crystal; space group; method; result
Cr4Cu3Se12Ti2; C2/c; r2SCAN; "states at the Fermi level per eV per atom of its element (Cu 3d) 0.28; states at the Fermi level per eV per atom of its element (Cr 3d) 0.14; states at the Fermi level per eV per atom of its element (Ti 3d) 0.22; states at the Fermi level per eV per atom of its element (Se 4p) 0.25"
As2GaNi7Te2; I4/mmm; r2SCAN; states at the Fermi level per eV per atom of its element (Te 5p) 0.47
Al4La3Sn2; P-62m; r2SCAN; "states at the Fermi level per eV per atom of its element (La 5d) 0.44; states at the Fermi level per eV per atom of its element (La 4f) 0.048; states at the Fermi level per eV per atom of its element (Al 3p) 0.11; states at the Fermi level per eV per atom of its element (Sn 5s) 0.009; states at the Fermi level per eV per atom of its element (Sn 5p) 0.062"
Sr3Pt7Ag2; R-3m; r2SCAN; "states at the Fermi level per eV per atom of its element (Sr 4d) 0.18; states at the Fermi level per eV per atom of its element (Pt 5d) 0.58; states at the Fermi level per eV per atom of its element (Ag 4d) 0.071"
C5Ir3Sr4; C2/m; r2SCAN; "states at the Fermi level per eV per atom of its element (Sr 4d) 0.23; states at the Fermi level per eV per atom of its element (Ir 5d) 0.62; states at the Fermi level per eV per atom of its element (C 2p) 0.20"
AlRhTi; P6_3/mmc; r2SCAN; "states at the Fermi level per eV per atom of its element (Ti 3d) 0.67; states at the Fermi level per eV per atom of its element (Rh 4d) 0.32; states at the Fermi level per eV per atom of its element (Al 3p) 0.20"
CuNdSi; P6_3/mmc; r2SCAN; "states at the Fermi level per eV per atom of its element (Nd 5d) 0.85; states at the Fermi level per eV per atom of its element (Cu 3d) 0.079; states at the Fermi level per eV per atom of its element (Si 3p) 0.21"
CuGaLaMg; F-43m; r2SCAN; "states at the Fermi level per eV per atom of its element (La 5d) 0.64; states at the Fermi level per eV per atom of its element (La 4f) 0.10; states at the Fermi level per eV per atom of its element (Cu 3d) 0.082; states at the Fermi level per eV per atom of its element (Ga 4s) 0.023; states at the Fermi level per eV per atom of its element (Ga 4p) 0.50"